Calculated properties

Within HSE06, a neutral aluminum antisite on the germanium site (Al_Ge) in Ca₃ZnAl₃Ge₂ (calcium zinc aluminum germanide) (P6̄2m) (27-atom supercell, referenced to the pure elements) (remark: doubtful: it includes the strain energy of another functional's geometry) is found to have a ΔE_f of 1.0 eV. Within PET-OMAD-S (machine-learned potential), a neutral antimony antisite on the tantalum site (Sb_Ta) in Zr₅TaSb₂ (zirconium tantalum antimonide) (C2/c) (32-atom supercell, referenced to the pure elements) is found to have a ΔE_f of -2.1 eV. Within PBEsol, a neutral oxygen vacancy (V_O) (next to 2 Bi and 2 Sc) in LaSc₂BiO₆ (lanthanum scandium bismuth oxide) (Pmm2) (30-atom supercell, referenced to the pure elements) is found to have a ΔE_f of 4.1 eV. Within PET-MAD-S 1.6 (machine-learned potential), a neutral B-on-Rh antisite in LaRh2B2N (I4/mmm) (30-atom cell, from the pure elements) is found to have a ΔE_f of 2.8 eV. A neutral palladium vacancy (V_Pd) (5-fold site) in Y₂Pd₃CuGa₄ intermetallic (P4̄m2) (30-atom supercell, referenced to the pure elements) was studied in PET-MAD-S 1.6 (machine-learned potential) (remark: doubtful: it relaxed to a cell whose proportions differ from the given one's by over 8%), where its ΔE_f equals 1.2 eV. A neutral lanthanum antisite on the indium site (La_In) in LaPd₉In₂ intermetallic (P4/mmm) (24-atom supercell, referenced to the pure elements) was studied in SG4 (remark: doubtful: it includes the strain energy of another functional's geometry), where its ΔE_f equals -1.6 eV. Within BEEF-vdW, a neutral cobalt vacancy (V_Co) in B2 zirconium cobalt (Zr-rich environment, 32 atoms per supercell) (remark: not the ground state; doubtful: it includes the strain energy of another functional's geometry) is found to have a ΔE_f of 0.6 eV. A neutral platinum vacancy (V_Pt) in CaPt₃B (calcium platinum boride) (P3̄1m) (30-atom supercell, referenced to the pure elements) was studied in r²SCAN, where its ΔE_f equals 2.3 eV. Within HSE06, a neutral mercury antisite on the cadmium site (Hg_Cd) (site 1 of 3) in MgCd₃Hg₄Te₈ (magnesium cadmium mercury telluride) (Pmm2) (32-atom supercell, referenced to the pure elements) (remark: doubtful: it includes the strain energy of another functional's geometry) is found to have a ΔE_f of 0.7 eV. Within r²SCAN, a neutral Cu interstitial in TiV2MoO10 (P4) (28-atom cell, from the pure elements) is found to have a ΔE_f of 0.5 eV. Within PET-MAD-S 1.6 (machine-learned potential), a neutral germanium self-interstitial (Geᵢ) in Sr₃Cu₂Ge₃ (strontium copper germanide) (Cmcm) (32-atom supercell, referenced to the pure elements) is found to have a ΔE_f of 0.1 eV. Within optB86b-vdW, a neutral As vacancy (site 1 of 2) in In2Al2PAs3 (Amm2) (32-atom cell, from the pure elements) (remark: doubtful: it includes the strain energy of another functional's geometry) is found to have a ΔE_f of 2.8 eV. A neutral Si vacancy in BaNi2Si (P63/mmc) (32-atom cell, from the pure elements) was studied in TM (remark: doubtful: it includes the strain energy of another functional's geometry), where its ΔE_f equals 3.8 eV. Within MS1, a neutral rubidium self-interstitial (Rbᵢ) in RbGeSbBr₆ (P312) (27-atom supercell, referenced to the pure elements) (remark: doubtful: it includes the strain energy of another functional's geometry) is found to have a ΔE_f of -1.0 eV. Within HSE06, a neutral thallium self-interstitial (Tlᵢ) in Li₂ThTl₂S₄ (lithium thorium thallium sulfide) (C2/m) (36-atom supercell, referenced to the pure elements) (remark: doubtful: it includes the strain energy of another functional's geometry) is found to have a ΔE_f of 1.7 eV. A neutral Si vacancy in Ba2Au3Si (Pmm2) (24-atom cell, from the pure elements) was studied in r²SCAN, where its ΔE_f equals 0.6 eV. A neutral aluminum vacancy (V_Al) in TaRh₂Al intermetallic (I4/mmm) (32-atom supercell, referenced to the pure elements) was studied in WC (remark: doubtful: it includes the strain energy of another functional's geometry), where its ΔE_f equals 2.6 eV. A neutral antimony antisite on the arsenic site (Sb_As) (next to 2 Al and 2 Ga) in Ga₅AlAs₂Sb₄ (Cm) (36-atom supercell, referenced to the pure elements) was studied in r²SCAN, where its ΔE_f equals 0.5 eV. Within LDA, a neutral germanium antisite on the phosphorus site (Ge_P) in IrGeP (Pmn2₁) (24-atom supercell, referenced to the pure elements) (remark: doubtful: it includes the strain energy of another functional's geometry) is found to have a ΔE_f of 1.0 eV. A neutral Sb-on-Zn antisite in Sr2ZnNSb (P21/m) (30-atom cell, from the pure elements) was studied in PBEsol, where its ΔE_f equals 1.5 eV. A neutral antimony antisite on the arsenic site (Sb_As) (site 2 of 2) in In₆P₂As₃Sb (P4̄m2) (24-atom supercell, referenced to the pure elements) was studied in PET-OMat-S (machine-learned potential), where its ΔE_f equals 0.4 eV. Within rVV10, a neutral chlorine antisite on the germanium site (Cl_Ge) in Y₂GeCl₂ (R3̄m) (35-atom supercell, referenced to the pure elements) is found to have a ΔE_f of -1.5 eV. Within SevenNet-l3i5 (machine-learned potential), neutral fluorine in an interstitial position (Fᵢ) in Cd₄Hg₂SSe₅ (R3) (24-atom supercell, referenced to the pure elements) is found to have a ΔE_f of -2.0 eV. Within r²SCAN, a neutral lanthanum vacancy (V_La) in LaAu₂Zn₂ intermetallic (I4/mmm) (25-atom supercell, referenced to the pure elements) is found to have a ΔE_f of 3.7 eV.